## a-InGaZnO4 (low density, 5.53 g/cc), In atom (neighbours O at 2.13, 2.14, 2.18, 2.23, 2.24 and 2.26 Å; nearest metal Ga at 3.04 Å; 4.94 Å from the defect) at an O vacancy (charge +1; the missing O was bonded to 2 In and 1 Ga; nearest metals Ga at 1.8 Å, In at 2.4 Å, In at 3.0 Å, Zn at 3.1 Å and In at 3.4 Å)
HSE06 on r2SCAN geometries results
remark: not checked against measurements; a learned potential made the glass; it may ionize in a larger cell; this method's Ga and In couplings were 30 to 70% too small in two measured radicals; the isotropic part lacks core polarization; this form is never the stable one in HSE06
isotropic ¹¹⁵In hyperfine coupling: 133 MHz
principal ¹¹⁵In hyperfine value (smallest in size): 130 MHz
principal ¹¹⁵In hyperfine value (middle in size): 130 MHz
principal ¹¹⁵In hyperfine value (largest in size): 140 MHz